DFT results

orthorhombic As2NbRh in No. 62 by MACE-MPA-0 (machine-learned potential) => bulk modulus B 149 GPa